Computed values

With r²SCAN, we obtain for NpCu2Ge2 (I4/mmm) a mean atomic volume of 17.2 Å^3/atom.
With PET-MAD corrected by r²SCAN, by classical dynamics, we obtain for Rb3PdF5 (P4/mbm) (remark: an upper limit) a log Dtr (or upper bound) for F in the ideal lattice from DFT-corrected MLIP MD at T = 800 K of -8.48 cm²/s and a log F-ion conductivity (or upper bound) of the defect-free crystal at 800 K of -3.71 log₁₀ of S/cm.
With r²SCAN, we obtain for PdGa (Pm-3m) a theoretical VBM–CBM gap of 0.00 eV.
With r²SCAN+rVV10, we obtain for BaPdTeO6 (P312) a mean atomic volume of 15.1 Å^3/atom.
With r²SCAN, we obtain for TlBiO2 (P2/c) an ε_elec from r2SCAN of 6.03.
With r²SCAN+rVV10, we obtain for AcNiSi (P4/nmm) a mean atomic volume of 21.8 Å^3/atom.
Calculations on a BiO2(0001) slab (P-3m1) with GGA-PBE yield a surface energy γ of 0.01 J m-2.
Calculations on PbMgZrF8 (C2/c) with r²SCAN yield a density of 6.09 g/cm3, a formation energy with respect to competing phases of 50 meV atom⁻¹ and a cohesive energy of 5.11 eV/atom.
Calculations on TiOBr2 (C2) with r²SCAN yield an ε_elec from r2SCAN of 5.23.
Calculations on the (010) surface of Pd8P (Cmmm) with r²SCAN yield a surface energy γ of 1.46 J m-2.
Calculations on Mg2Ni6B (Fm-3m) with r²SCAN yield a net magnetic moment μ of 0.06 Bohr magnetons per atom.
With r²SCAN, we obtain for scheelite-type RbTcO4 a theoretical VBM–CBM gap of 3.88 eV.
With HSE06 configuration-coordinate curves (equal parabolas), with PBE+U band edges corrected to HSE06, we obtain for Mg in Al10Ga26N36 a hole capture barrier height of 0.0239 eV.
With r²SCAN+rVV10, we obtain for ThP2 (P2_1/m) a mean atomic volume of 22.1 Å^3/atom.
Calculations on BaYb4Si5 (Cmcm) (no spin) with r²SCAN+rVV10 yield a formation energy per atom of -0.69 eV/atom.
Calculations on CaY2Cu3Si3 (Amm2) with r²SCAN yield a density of 4.76 g/cm3, a formation energy with respect to competing phases of 64 meV atom⁻¹, a cohesive energy of 4.59 eV/atom and a density of states at the Fermi level of 0.47 per eV per atom.